Calculated properties

Ag4Au4Sn (space group I4/mmm) by r2SCAN meta-GGA => interband imaginary permittivity ε″ at 0.5 eV 83, interband imaginary permittivity ε″ at 0.75 eV 67, interband imaginary permittivity ε″ at 1 eV 37, interband imaginary permittivity ε″ at 1.25 eV 29, interband imaginary permittivity ε″ at 1.5 eV 18, interband imaginary permittivity ε″ at 2 eV 8.5
IrNbTa₂ (space group P4₂/mmc, tetragonal) by r2SCAN meta-GGA => interband imaginary permittivity ε″ at 3 eV 19, interband imaginary permittivity ε″ at 5 eV 9.7
Ga₂ZnRuBa (space group P4/mmm, tetragonal) by r2SCAN meta-GGA => interband imaginary permittivity ε″ at 3 eV 15, interband imaginary permittivity ε″ at 5 eV 7.7
ZrPd4Zn5 (space group P4/mmm) by r2SCAN meta-GGA => interband imaginary permittivity ε″ at 3 eV 8.7, interband imaginary permittivity ε″ at 5 eV 6.6
RhLa₂Te (space group R-3m, rhombohedral) by r2SCAN+rVV10 => interband imaginary permittivity ε″ at 0.5 eV 2.9, interband imaginary permittivity ε″ at 0.75 eV 5.8, interband imaginary permittivity ε″ at 1 eV 7.6, interband imaginary permittivity ε″ at 1.25 eV 7.0, interband imaginary permittivity ε″ at 1.5 eV 9.8, interband imaginary permittivity ε″ at 2 eV 7.4
La2Ni3AuSb4 (space group P-4m2) by r2SCAN meta-GGA => interband imaginary permittivity ε″ at 3 eV 12, interband imaginary permittivity ε″ at 5 eV 8.6
ZrAu3Zn (space group C2/m) by r2SCAN meta-GGA => interband imaginary permittivity ε″ at 0.5 eV 31, interband imaginary permittivity ε″ at 0.75 eV 29, interband imaginary permittivity ε″ at 1 eV 31, interband imaginary permittivity ε″ at 1.25 eV 36, interband imaginary permittivity ε″ at 1.5 eV 27, interband imaginary permittivity ε″ at 2 eV 23
Au₆PtPd (space group P4/mmm, tetragonal) by r2SCAN meta-GGA => interband imaginary permittivity ε″ at 3 eV 12, interband imaginary permittivity ε″ at 5 eV 5.2
AlAu₂Ca₈ (space group C2/m, monoclinic) by r2SCAN meta-GGA => interband imaginary permittivity ε″ at 3 eV 3.4, interband imaginary permittivity ε″ at 5 eV 3.7
Ti6InSb (space group Pm-3) by r2SCAN meta-GGA => interband imaginary permittivity ε″ at 0.5 eV 46, interband imaginary permittivity ε″ at 0.75 eV 43, interband imaginary permittivity ε″ at 1 eV 34, interband imaginary permittivity ε″ at 1.25 eV 30, interband imaginary permittivity ε″ at 1.5 eV 30, interband imaginary permittivity ε″ at 2 eV 23
ZnPd₈Sb₂ (space group C2/m, monoclinic) by r2SCAN meta-GGA => interband imaginary permittivity ε″ at 0.5 eV 89, interband imaginary permittivity ε″ at 0.75 eV 48, interband imaginary permittivity ε″ at 1 eV 27, interband imaginary permittivity ε″ at 1.25 eV 23, interband imaginary permittivity ε″ at 1.5 eV 20, interband imaginary permittivity ε″ at 2 eV 18
ScCrNi4 (space group F-43m) by r2SCAN meta-GGA => interband imaginary permittivity ε″ at 3 eV 11, interband imaginary permittivity ε″ at 5 eV 7.3